LAK on r²SCAN geometries gives a Ga atom (bonded to 4 O; 3.06 Å from the defect) at an O vacancy (charge +2; the missing O was bonded to 1 Ga and 2 Zn; nearest metals Ga at 2.0 Å, Ga at 3.0 Å, Zn at 3.0 Å, Zn at 3.0 Å and Ga at 3.1 Å) in amorphous InGaZnO4 generated with a cooling rate of 270 K/ps (remark: such values missed their lab check; a learned potential made the glass; includes a lasting rearrangement of the glass) a gallium-71 quadrupolar coupling C_Q of 25.7 MHz.

HSE06 on r²SCAN geometries gives a Ga atom (bonded to 4 O at 1.80 to 1.89 Å) (the higher in coupling of 2 such) in In-Ga-Zn oxide (amorphous, 2:2:1 metal atomic ratio) (no defects, quench #4) (remark: such values missed their lab check; a learned potential made the glass) a gallium-71 quadrupolar coupling C_Q of -17.3 MHz.

HSE06 on r²SCAN geometries gives a Ga atom (bonded to 5 O; to 4 O without the defect; 3.20 Å from the defect) at an O vacancy (charge +2; the missing O was bonded to 1 In and 2 Ga; nearest metals Ga at 2.3 Å, In at 2.3 Å, Ga at 2.8 Å, Ga at 3.2 Å and Ga at 3.2 Å) in In-Ga-Zn oxide (amorphous, 1:3:2 metal atomic ratio) (remark: such values missed their lab check; a learned potential made the glass) a gallium-71 quadrupolar coupling C_Q of -9.0 MHz.

HSE06 on r²SCAN geometries gives a Ga atom (bonded to 5 O; to 4 O without the defect; 3.35 Å from the defect) at an O vacancy (charge 0; the missing O was bonded to 3 Ga; nearest metals Ga at 1.2 Å, Ga at 1.9 Å, Ga at 2.5 Å, Ga at 3.3 Å and Ga at 3.4 Å) in amorphous Ga2O3 (remark: such values missed their lab check; a learned potential made the glass; includes a lasting rearrangement of the glass) a gallium-71 quadrupolar coupling C_Q of 8.6 MHz.

HSE06 on r²SCAN geometries gives a Ga atom (bonded to 4 O; 3.83 Å from the defect) at an O vacancy holding two H (charge +2; as one H on metal and a hydroxyl; the missing O was bonded to 2 Ga and 1 Zn; nearest metals Ga at 1.8 Å, Ga at 1.9 Å, Zn at 2.3 Å, Zn at 2.7 Å and Zn at 3.6 Å) in amorphous GaZnO_x (Ga/Zn = 1/2) (remark: such values missed their lab check; a learned potential made the glass) a gallium-71 quadrupolar coupling C_Q of 9.7 MHz.

HSE06 on r²SCAN geometries gives a Ga atom (bonded to 4 O at 1.80 to 1.91 Å) in amorphous In-Ga-Zn oxide (In:Ga:Zn = 1:2:1) (defect-free, quenched sample 2) (remark: such values missed their lab check; a learned potential made the glass) a gallium-71 quadrupolar coupling C_Q of 21.6 MHz.

r2SCAN predicts that a Ga atom (bonded to 4 O at 1.83 to 1.88 Å) in amorphous In-Ga-Zn oxide (In:Ga:Zn = 3:1:1) (defect-free, quenched sample 2) (remark: such values missed their lab check; a learned potential made the glass) has a gallium-71 quadrupolar coupling C_Q of 20.4 MHz and an asymmetry ηQ of the quadrupole coupling tensor of 0.42.

r2SCAN gives a Ga atom (bonded to 4 O; 3.79 Å from the defect) at interstitial H (charge -1; as H on metal; nearest metals Ga at 1.7 Å, Ga at 2.0 Å, Ga at 2.5 Å, Zn at 2.9 Å and Ga at 3.1 Å) in amorphous GaZnO_x (Ga/Zn = 5/1) (remark: such values missed their lab check; a learned potential made the glass; usually not the lowest form at this charge) a gallium-71 quadrupolar coupling C_Q of 14.0 MHz and an asymmetry ηQ of the quadrupole coupling tensor of 0.46.

r2SCAN gives a Ga atom (bonded to 4 O; 3.41 Å from the defect) at an O vacancy holding one H (charge +1; as H on metal; the missing O was bonded to 2 Ga and 1 Zn; nearest metals Ga at 1.8 Å, Zn at 2.0 Å, Ga at 2.5 Å, Zn at 3.1 Å and Ga at 3.3 Å) in amorphous Ga-Zn oxide (Ga:Zn = 2:1) (remark: such values missed their lab check; a learned potential made the glass) a gallium-71 quadrupolar coupling C_Q of 22.0 MHz and an asymmetry ηQ of the quadrupole coupling tensor of 0.40.

LAK on r²SCAN geometries predicts that a Ga atom (bonded to 5 O; 3.12 Å from the defect) at interstitial H (charge -1; as H on metal; nearest metals In at 1.8 Å, Ga at 2.7 Å, In at 2.8 Å, Ga at 2.9 Å and Ga at 3.1 Å) in amorphous InGaO_x (In/Ga = 1/1) (remark: such values missed their lab check; a learned potential made the glass; usually not the lowest form at this charge; the sign means little, as η is near 1) has a gallium-71 quadrupolar coupling C_Q of 13.1 MHz.